crystal, symmetry, method, remark, result
Al3Ga2PAs4, Imm2, PBEsol, -, Voigt–Reuss–Hill shear modulus 42.30 GPa; VRH Young's modulus 106.5 GPa; Voigt-Reuss-Hill Poisson ratio ν_VRH 0.260; H_V (empirical estimate) 6.387 GPa; isotropic aggregate V_P 5.628 km/s
CoNiIn2, P4/mmm, PET-OMat-S (machine-learned potential), -, Voigt–Reuss–Hill shear modulus 38.42 GPa; VRH Young's modulus 103.7 GPa; elastic stiffness constant C11 138.5 GPa; elastic stiffness constant C12 101.8 GPa; elastic stiffness constant C13 103.6 GPa; elastic stiffness constant C33 140.4 GPa
Sn2Si7Ge, Cm, PET-OMAD-S (machine-learned potential), -, Voigt–Reuss–Hill shear modulus 37.67 GPa; VRH Young's modulus 96.21 GPa; highest Γ-point phonon frequency of the simulation cell 476.6 cm-1; ΔH_mix relative to SnSi4 (C2/m) and SnGe4 (C2/m) 6.283 meV atom⁻¹; Voigt-Reuss-Hill Poisson ratio ν_VRH 0.277; H_V (empirical estimate) 5.688 GPa
Ba3Al2Zn, P4/mmm, PET-OMAD-S (machine-learned potential), -, Voigt–Reuss–Hill shear modulus 13.23 GPa; VRH Young's modulus 33.69 GPa; elastic stiffness constant C11 32.25 GPa; elastic stiffness constant C12 19.19 GPa; elastic stiffness constant C13 21.68 GPa; elastic stiffness constant C33 33.93 GPa
TaNbTiSi6, P2, PET-MAD-S 1.6 (machine-learned potential), -, Voigt–Reuss–Hill shear modulus 136.2 GPa; VRH Young's modulus 316.4 GPa; Voigt-Reuss-Hill Poisson ratio ν_VRH 0.161; isotropic aggregate V_P 7.275 km/s; transverse elastic wave velocity in the polycrystal 4.624 km/s; θ_D from the mean sound velocity 625.1 K
HfSnSi2CGe3, Cm, PET-MAD-S 1.6 (machine-learned potential), -, Voigt–Reuss–Hill shear modulus 40.42 GPa; VRH Young's modulus 103.7 GPa; Voigt-Reuss-Hill Poisson ratio ν_VRH 0.283; isotropic aggregate V_P 4.699 km/s; transverse elastic wave velocity in the polycrystal 2.586 km/s; θ_D from the mean sound velocity 316.0 K
MoNb2TaC4, Pmmm, PET-MAD-S 1.6 (machine-learned potential), -, Voigt–Reuss–Hill shear modulus 126.6 GPa; VRH Young's modulus 325.4 GPa; Voigt-Reuss-Hill Poisson ratio ν_VRH 0.286; isotropic aggregate V_P 6.623 km/s; transverse elastic wave velocity in the polycrystal 3.628 km/s; θ_D from the mean sound velocity 541.1 K
YAgAs, P-6m2, PET-OMat-S (machine-learned potential), -, Voigt–Reuss–Hill shear modulus 27.42 GPa; VRH Young's modulus 73.65 GPa; elastic stiffness constant C11 128.7 GPa; elastic stiffness constant C12 95.60 GPa; elastic stiffness constant C13 44.21 GPa; elastic stiffness constant C33 102.3 GPa
Ba2ScAgO4, P4/mmm, MACE-MPA-0+D3(BJ) (machine-learned potential), -, Voigt–Reuss–Hill shear modulus 29.46 GPa; VRH Young's modulus 79.32 GPa; elastic stiffness constant C11 165.1 GPa; elastic stiffness constant C12 48.96 GPa; elastic stiffness constant C13 40.80 GPa; elastic stiffness constant C33 181.8 GPa
K2Ca2I5Br, P1, PBEsol, -, Voigt–Reuss–Hill shear modulus 4.32 GPa; VRH Young's modulus 11.74 GPa; highest Γ-point phonon frequency of the simulation cell 198.4 cm-1; ΔH_mix relative to KCaBr3 (R-3) and KCaI3 (R-3) 2.856 meV atom⁻¹; Voigt-Reuss-Hill Poisson ratio ν_VRH 0.358; isotropic aggregate V_P 2.381 km/s
Sn5C4Ge, I-4, PET-MAD-S 1.6 (machine-learned potential), -, Voigt–Reuss–Hill shear modulus 62.44 GPa; VRH Young's modulus 156.5 GPa; elastic stiffness constant C11 174.4 GPa; elastic stiffness constant C12 63.03 GPa; elastic stiffness constant C13 78.86 GPa; elastic stiffness constant C33 162.4 GPa
Mn6SSe2Te3, Pm, MACE-MPA-0 (machine-learned potential), not the ground state, Voigt–Reuss–Hill shear modulus 14.73 GPa; VRH Young's modulus 39.32 GPa; Voigt-Reuss-Hill Poisson ratio ν_VRH 0.335; isotropic aggregate V_P 3.708 km/s; transverse elastic wave velocity in the polycrystal 1.847 km/s; θ_D from the mean sound velocity 201.0 K